Simulation summary

formula & symmetry & case & theory & calculated smallest direct gap [eV] & measured \\
\hline
Ag2CdI4 & I-42m & (101) surface, 11.3 Å film & TASK & 3.557 & - \\
CaO & P63/mmc & (10-11) surface, 8.3 Å film & HISS & 4.250 & bulk CaO (phase not stated): smallest direct gap 6.88 eV (2 K, at X) \\